DFT results

Compound, Symmetry, System, Method, Remark, Result, measured
ZrSn2S4Se2, Cm, "+1.5% biaxial strain in the (010) plane, other dimensions held", rVV10, without LO-TO splitting, highest Γ-point phonon frequency 304 cm^-1, -
CdK2Br4, C2/m, -, LDA, doubtful: it relaxed to a cell whose proportions differ from the given one's by over 8%, cell volume per atom 28.9 Å³/atom, -
CuPt-ordered In0.5Ga0.5P, -, -, PBEsol on HSE06 bands+SOC, -, "mean mobility of electrons over crystal directions at 300 K 2450 cm²/(V s); 300 K electron mobility parallel to the basal plane 2663 cm²/(V s); electron mobility along the c axis at 300 K 2024 cm²/(V s); electron mobility at 300 K averaged over directions in the strained plane 2344 cm²/(V s); μ_n (300 K, normal to strain plane) 2663 cm²/(V s); p-type carrier mobility at 300 K (orientational average) 217.2 cm²/(V s)", "In0.5Ga0.5P (alloy, F-43m): electron mobility 3000 cm²/(V s) (2e+15 carriers per cm³, 300 K, n-type, undoped), electron mobility 3000 cm²/(V s) (2e+15 carriers per cm³, 300 K, undoped, n-type), hole mobility 40 cm²/(V s) (1e+18 carriers per cm³, 300 K, p-type, Zn-doped)"
MoW4Ta2, R-3m, -, r2SCAN+SOC, -, cell volume per atom 16.4 Å³/atom, -
RhEuSi, P4/nmm, -, SevenNet-0 (machine-learned potential), -, bulk modulus B 71 GPa, -
InY3O, Pm-3m, on the lattice of Y3AlO, LDA, -, N(E) within ~0.2 eV of E_F 0.487 states/eV per atom, -
SnKSb, R3m, -, r2SCAN, doubtful, effective mass of electrons 0.09 m0, -
SrCa3S4, R-3m, -, LDA, -, cell volume per atom 22.7 Å³/atom, -
CuNiSb2, P-3m1, +1% biaxial strain in the (11-20) plane, r2SCAN, -, min. optical phonon freq. at Γ (imag. as negative) 106.4 cm^-1, -
AlBN2, R3m, +1.6% uniaxial strain along [0001], r2SCAN, -, mean lateral strain ε_lat -0.235 %, -
ilmenite-type zinc metatitanate, -, +1.5% uniaxial strain along [0001], rev-vdW-DF2, -, computed energy band gap 3.05 eV, unstrained ZnTiO3 (R-3): band gap 3.06 eV
AgMgAsO4, Cmcm, -, PBEsol, -, Debye temperature from elastic wave velocities 398.5 K, -
Ga2InAg3O6, C2/m, -, r2SCAN, -, bulk modulus B 147 GPa, -
InCuNi2, I4/mmm, -, N12, -, product of resistivity and electron mean free path in the ab plane 12.94 10⁻¹⁶ Ω m²; ρ × λ parallel to the c axis 6.710 10⁻¹⁶ Ω m², -
Nowotny–Juza lithium zinc arsenide, -, -, TPSS, -, cell volume per atom 17.3 Å³/atom, -
Cu2BaGeS3Se, P1, +1% biaxial strain in the (100) plane, HSE06, -, computed smallest direct gap 1.964 eV, -